Computed values

[LAK on r2SCAN geometries] InGaZnO4 in the amorphous state, In atom (with a share of the trapped electrons; neighbours O at 2.12, 2.18, 2.19 and 2.27 Å; nearest metal Ga at 2.69 Å; 5.23 Å from the defect) at interstitial H (charge -1; as a hydroxyl; nearest metals Ga at 2.4 Å, Zn at 2.7 Å, In at 2.7 Å, Ga at 2.9 Å and Ga at 3.0 Å) (remark: such values missed their lab check, which had only other elements; a learned potential made the glass; metals trap two of the electrons, and in HSE06 such forms are almost never as stable as charge +1; includes a lasting rearrangement of the glass): indium-115 quadrupolar coupling C_Q = 224 MHz, asymmetry parameter η of the electric field gradient tensor = 0.83
[r²SCAN] amorphous In-Ga-Zn oxide (In:Ga:Zn = 5:1:6), In atom (bonded to 4 O; 2.70 Å from the defect) at interstitial H (charge -1; as a hydroxyl; nearest metals Zn at 2.3 Å, Zn at 2.4 Å, In at 2.7 Å, In at 2.7 Å and In at 3.1 Å) (remark: such values missed their lab check, which had only other elements; a learned potential made the glass; metals trap two of the electrons, and in HSE06 such forms are almost never as stable as charge +1; includes a lasting rearrangement of the glass; the sign means little, as η is near 1): indium-115 quadrupolar coupling C_Q = 282 MHz, asymmetry parameter η of the electric field gradient tensor = 0.93
[r²SCAN] amorphous indium zinc oxide with an atomic In:Zn ratio of 5:1, In atom (bonded to 6 O at 2.07 to 2.33 Å), defect-free, quenched sample 1 (remark: such values missed their lab check, which had only other elements; a learned potential made the glass): indium-115 quadrupolar coupling C_Q = 336 MHz, asymmetry parameter η of the electric field gradient tensor = 0.47
[HSE06 on r2SCAN geometries] amorphous indium gallium oxide with an atomic In:Ga ratio of 3:1, In atom (bonded to 6 O; 3.67 Å from the defect) at an O vacancy (charge +2; the missing O was bonded to 2 In and 1 Ga; nearest metals In at 2.4 Å, In at 2.5 Å, Ga at 3.0 Å, In at 3.2 Å and Ga at 3.4 Å) (remark: such values missed their lab check, which had only other elements; a learned potential made the glass; the sign means little, as η is near 1): indium-115 quadrupolar coupling C_Q = -221 MHz
[LAK on r2SCAN geometries] a-In–Ga–Zn–O with cation ratio In:Ga:Zn = 3:1:1, In atom (bonded to 6 O at 2.09 to 2.57 Å), defect-free, quenched sample 3 (remark: such values missed their lab check, which had only other elements; a learned potential made the glass): indium-115 quadrupolar coupling C_Q = 100 MHz
[r²SCAN] a-In–Ga–Zn–O with cation ratio In:Ga:Zn = 1:1:2, In atom (with a share of the trapped electrons; neighbours O at 2.10, 2.15 and 2.23 Å; nearest metal Zn at 2.78 Å; 1.76 Å from the defect) at an O vacancy (charge 0; the missing O was bonded to 1 In and 2 Zn; nearest metals In at 1.8 Å, Zn at 1.8 Å, Zn at 2.2 Å, Zn at 2.8 Å and In at 3.4 Å) (remark: such values missed their lab check, which had only other elements; a learned potential made the glass): indium-115 quadrupolar coupling C_Q = 279 MHz, asymmetry parameter η of the electric field gradient tensor = 0.80
[LAK on r2SCAN geometries] a-In–Ga–Zn–O with cation ratio In:Ga:Zn = 5:1:3, In atom (bonded to 6 O; 3.99 Å from the defect) at an O vacancy (charge +2; the missing O was bonded to 2 In, 1 Ga and 1 Zn; nearest metals In at 2.3 Å, In at 2.3 Å, Zn at 2.5 Å, Ga at 2.9 Å and In at 3.3 Å) (remark: such values missed their lab check, which had only other elements; a learned potential made the glass; the structure isn't a minimum in HSE06; includes a lasting rearrangement of the glass): indium-115 quadrupolar coupling C_Q = -90 MHz
[r²SCAN] a-In–Ga–Zn–O with cation ratio In:Ga:Zn = 2:2:1, In atom (bonded to 5 O; 3.82 Å from the defect) at interstitial H (charge -1; as H on metal; nearest metals Ga at 1.6 Å, Ga at 2.4 Å, Zn at 2.5 Å, Zn at 3.0 Å and In at 3.5 Å) (remark: such values missed their lab check, which had only other elements; a learned potential made the glass; usually not the lowest form at this charge; includes a lasting rearrangement of the glass): indium-115 quadrupolar coupling C_Q = -200 MHz, asymmetry parameter η of the electric field gradient tensor = 0.65
[HSE06 on r2SCAN geometries] amorphous indium gallium oxide with an atomic In:Ga ratio of 1:1, In atom (bonded to 7 O; 2.69 Å from the defect) at interstitial H (charge +1; as a hydroxyl; nearest metals In at 2.6 Å, In at 2.7 Å, In at 2.7 Å, In at 3.0 Å and Ga at 3.0 Å) (remark: such values missed their lab check, which had only other elements; a learned potential made the glass; includes a lasting rearrangement of the glass): indium-115 quadrupolar coupling C_Q = -208 MHz
[HSE06 on r2SCAN geometries] a-In–Ga–Zn–O with cation ratio In:Ga:Zn = 10:1:1, In atom (bonded to 5 O at 2.01 to 2.30 Å), defect-free, quenched sample 3 (remark: such values missed their lab check, which had only other elements; a learned potential made the glass): indium-115 quadrupolar coupling C_Q = -356 MHz
[HSE06 on r2SCAN geometries] a-In–Ga–Zn–O with cation ratio In:Ga:Zn = 3:1:2, In atom (bonded to 6 O at 2.07 to 2.25 Å), defect-free, quenched sample 5 (remark: such values missed their lab check, which had only other elements; a learned potential made the glass): indium-115 quadrupolar coupling C_Q = -213 MHz
[LAK on r2SCAN geometries] a-In–Ga–Zn–O with cation ratio In:Ga:Zn = 4:1:1, In atom (bonded to 6 O; to 5 O without the defect; 3.60 Å from the defect) at an O vacancy (charge +2; the missing O was bonded to 2 In, 1 Ga and 1 Zn; nearest metals Ga at 2.3 Å, In at 2.3 Å, In at 2.5 Å, Zn at 2.7 Å and In at 3.6 Å) (remark: such values missed their lab check, which had only other elements; a learned potential made the glass; includes a lasting rearrangement of the glass): indium-115 quadrupolar coupling C_Q = -169 MHz
[LAK on r2SCAN geometries] a-In–Ga–Zn–O with cation ratio In:Ga:Zn = 4:2:3, In atom (bonded to 5 O; 3.10 Å from the defect) at interstitial H (charge +1; as a hydroxyl; nearest metals Zn at 2.5 Å, In at 2.6 Å, In at 2.9 Å, In at 3.1 Å and Ga at 3.2 Å) (remark: such values missed their lab check, which had only other elements; a learned potential made the glass): indium-115 quadrupolar coupling C_Q = -325 MHz
[LAK on r2SCAN geometries] amorphous In2O3, In atom (bonded to 5 O; 3.95 Å from the defect) at an O vacancy holding one H (charge +1; as H on metal; the missing O was bonded to 3 In; nearest metals In at 2.1 Å, In at 2.3 Å, In at 3.1 Å, In at 3.7 Å and In at 3.9 Å) (remark: such values missed their lab check, which had only other elements; a learned potential made the glass; includes a lasting rearrangement of the glass): indium-115 quadrupolar coupling C_Q = 143 MHz
[HSE06 on r2SCAN geometries] a-In–Ga–Zn–O with cation ratio In:Ga:Zn = 2:1:1, In atom (bonded to 6 O; 3.76 Å from the defect) at interstitial H (charge +1; as a hydroxyl; nearest metals Zn at 2.5 Å, Ga at 2.5 Å, In at 2.6 Å, Ga at 2.7 Å and In at 2.8 Å) (remark: such values missed their lab check, which had only other elements; a learned potential made the glass): indium-115 quadrupolar coupling C_Q = -116 MHz
[LAK on r2SCAN geometries] a-In–Ga–Zn–O with cation ratio In:Ga:Zn = 2:3:1, In atom (bonded to 5 O at 2.05 to 2.36 Å), defect-free, quenched sample 1 (remark: such values missed their lab check, which had only other elements; a learned potential made the glass): indium-115 quadrupolar coupling C_Q = -254 MHz
[LAK on r2SCAN geometries] a-In–Ga–Zn–O with cation ratio In:Ga:Zn = 3:2:1, In atom (bonded to 5 O; 3.96 Å from the defect) at an O vacancy (charge 0; the missing O was bonded to 3 In and 1 Ga; nearest metals Ga at 1.4 Å, In at 1.8 Å, In at 2.3 Å, In at 2.9 Å and Ga at 3.7 Å) (remark: such values missed their lab check, which had only other elements; a learned potential made the glass; the structure isn't a minimum in HSE06): indium-115 quadrupolar coupling C_Q = 214 MHz
[HSE06 on r2SCAN geometries] amorphous In-Ga-Zn oxide (In:Ga:Zn = 1:3:2), In atom (bonded to 6 O; 2.43 Å from the defect) at an O vacancy (charge 0; the missing O was bonded to 1 In and 3 Ga; nearest metals Ga at 1.4 Å, Ga at 1.5 Å, Ga at 2.4 Å, In at 2.4 Å and Ga at 3.2 Å) (remark: such values missed their lab check, which had only other elements; a learned potential made the glass): indium-115 quadrupolar coupling C_Q = -195 MHz
[HSE06 on r2SCAN geometries] amorphous In-Zn oxide (In:Zn = 1:1), In atom (bonded to 5 O; 3.88 Å from the defect) at interstitial H (charge -1; as H on metal; nearest metals Zn at 1.7 Å, Zn at 1.8 Å, In at 2.2 Å, Zn at 3.3 Å and Zn at 3.3 Å) (remark: such values missed their lab check, which had only other elements; a learned potential made the glass; usually not the lowest form at this charge; includes a lasting rearrangement of the glass; the sign means little, as η is near 1): indium-115 quadrupolar coupling C_Q = -109 MHz
[HSE06 on r2SCAN geometries] amorphous indium gallium oxide with an atomic In:Ga ratio of 1:2, In atom (bonded to 6 O at 2.09 to 2.49 Å), defect-free, quenched sample 1 (remark: such values missed their lab check, which had only other elements; a learned potential made the glass): indium-115 quadrupolar coupling C_Q = -300 MHz
[LAK on r2SCAN geometries] amorphous In-Zn oxide (In:Zn = 1:3), In atom (bonded to 5 O; 3.01 Å from the defect) at interstitial H (charge -1; as a hydroxyl; nearest metals Zn at 2.3 Å, Zn at 2.4 Å, In at 2.7 Å, Zn at 2.7 Å and Zn at 2.8 Å) (remark: such values missed their lab check, which had only other elements; a learned potential made the glass; it may ionize in a larger cell; metals trap two of the electrons, and in HSE06 such forms are almost never as stable as charge +1): indium-115 quadrupolar coupling C_Q = -95 MHz
[HSE06 on r2SCAN geometries] a-In–Ga–Zn–O with cation ratio In:Ga:Zn = 1:2:1, In atom (bonded to 6 O; 3.89 Å from the defect) at interstitial H (charge -1; as H on metal; nearest metals Zn at 1.6 Å, Ga at 1.8 Å, In at 3.1 Å, Ga at 3.2 Å and Ga at 3.2 Å) (remark: such values missed their lab check, which had only other elements; a learned potential made the glass; usually not the lowest form at this charge; the sign means little, as η is near 1): indium-115 quadrupolar coupling C_Q = 185 MHz